DFT results

Crystal & Space group & System & Functional & Remark & Shortest interatomic distance [angstrom] \\
\hline
CrCo$_5$ & Cm, No. 8 & - & DFT-PBEsol & doubtful & 2.410 \\
NbCrTe5 & P21/m & - & DFT-PBEsol & - & 2.669 \\
Pd$_3$AuCu & C2/c, No. 15 & - & DFT-r2SCAN & - & 2.718 \\
Rh$_3$Pt$_7$ & C2/m, No. 12 & - & DFT-r2SCAN & - & 2.723 \\
Sc$_5$GaN$_6$ & C2/m, No. 12 & - & DFT-r2SCAN & - & 2.219 \\
YScMn$_2$CSi$_2$ & Cm, No. 8 & - & DFT-r2SCAN & - & 1.827 \\
SrFeN$_2$ & P2$_1$/c, No. 14 & - & DFT-r2SCAN & - & 1.719 \\
Cd$_3$Se$_2$Te & Cc, No. 9 & - & DFT-HSE06 & - & 2.656 \\
Ag$_8$Zn$_2$Ga & C2/m, No. 12 & - & DFT-r2SCAN & - & 2.725 \\
W$_2$GeSi$_3$ & P2$_1$/m, No. 11 & - & DFT-r2SCAN & - & 2.565 \\
Y$_2$ZnSn & P2$_1$/m, No. 11 & - & DFT-r2SCAN & - & 2.756 \\
MoCr$_4$ & I4/m, No. 87 & (110) slab, 9.1 Å film & DFT-r2SCAN & doubtful & 2.201 \\
Al5As3Sb2 & Cm & - & DFT-HSE06 & - & 2.461 \\
TeSe$_5$ & C2, No. 5 & - & DFT-PBEsol & - & 2.439 \\
Ga$_5$PAs$_2$Sb$_2$ & Cm, No. 8 & - & DFT-r2SCAN & - & 2.376 \\
Na2ZrTeO6 & R-3 & (11-20) surface, 11.1 Å film & DFT-HSE06 & doubtful: two programs disagree under PBEsol & 1.824 \\
Ba$_2$Pt$_2$Al & R$\bar{3}$m, No. 166 & (10$\bar{1}$1) slab, 15.0 Å film & DFT-r2SCAN & - & 2.526 \\
Cu$_5$Ge & C2/m, No. 12 & - & DFT-r2SCAN & - & 2.507 \\
WTi$_3$Mo$_2$C$_6$ & C2/m, No. 12 & - & DFT-r2SCAN & - & 2.132 \\
CoPTe & P2$_1$/c, No. 14 & - & DFT-PBEsol & - & 2.222 \\
TlHfSe$_2$Cl & P2$_1$/m, No. 11 & - & DFT-HSE06 & - & 2.413 \\
Sb$_3$Te$_2$Se$_2$ & C2/m, No. 12 & - & DFT-r2SCAN & - & 2.835 \\
Cd$_2$HgSeTe$_2$ & Cm, No. 8 & - & DFT-HSE06 & - & 2.663 \\
SrCaAg & C2/m, No. 12 & - & DFT-PBEsol & - & 2.926 \\
CrP$_4$ & C2/c, No. 15 & - & DFT-PBEsol & - & 2.204 \\
Ti$_2$Ta & P6/mmm, No. 191 & (10$\bar{1}$1) slab, 9.1 Å film & DFT-r2SCAN & doubtful: the cells may differ in a second way, such as a distortion that only some of them made, so their differences needn't come from the stated change & 2.661 \\
Fe$_7$Ni$_3$ & C2/m, No. 12 & - & DFT-PBEsol & - & 2.440 \\
VMo$_2$ & C2/m, No. 12 & - & DFT-r2SCAN & - & 2.643 \\
Ca$_3$Pd$_2$Sn$_3$ & C2/m, No. 12 & - & DFT-PBEsol & - & 2.653 \\
Ba$_2$Sr$_6$Ca & C2/m, No. 12 & - & DFT-r2SCAN & - & 4.149 \\
CaLaAgTe$_3$ & P2$_1$/m, No. 11 & - & DFT-PBEsol & - & 2.801 \\
Sn$_2$SiGe$_2$ & C2/m, No. 12 & - & DFT-r2SCAN & - & 2.598 \\